crystal  symmetry  system  method  remark  equilibrium activation energy of diffusion by vacancies, from its most stable site [eV]
cubic W  Pm-3n  dissolved Sn  r2SCAN  this method missed its lab check on differences between solutes  6.34
cubic Ta  Im-3m  dissolved Sb  optB86b-vdW on r²SCAN geometries  the same calculation in r2SCAN missed its lab check on differences between solutes  3.70
cubic Al  Fm-3m  dissolved Fe  r2SCAN  this method missed its lab check on differences between solutes  2.06
Re  P63/mmc  dissolved Nb  PBEsol on r²SCAN geometries  the same calculation in r2SCAN missed its lab check on differences between solutes  4.91
cubic Ag  Fm-3m  dissolved Bi  PBEsol on r²SCAN geometries  the same calculation in r2SCAN missed its lab check on differences between solutes  1.54
hexagonal Zr  P6_3/mmc  dissolved Fe  RPBE on r²SCAN geometries  the same calculation in r2SCAN missed its lab check on differences between solutes  2.68
hexagonal Ti  P6_3/mmc  dissolved Sc  r2SCAN  this method missed its lab check on differences between solutes; this route is in doubt  2.72
cubic Au  Fm-3m  dissolved Na  PBEsol on r²SCAN geometries  the same calculation in r2SCAN missed its lab check on differences between solutes  1.27